Computed values

We ran HSE06 on a Nb–vacancy defect pair (Nb_Hf–V_O) in monoclinic hafnium oxide (charge -2, spin 1/2, on the O site with 4 Hf at a mean 2.20 Å, about C1 symmetry, nucleus: Hf with 7 O at 2.04 to 2.28 Å, 3.45 Å from the atom with the most spin) (remark: hardly checked against measurements for such a metal; the isotropic part lacks core polarization) and found that its principal ¹⁷⁷Hf hyperfine value (smallest in size) is 14.3 MHz, its principal ¹⁷⁷Hf hyperfine value (middle in size) is 15.0 MHz and its principal ¹⁷⁷Hf hyperfine value (largest in size) is 15.8 MHz.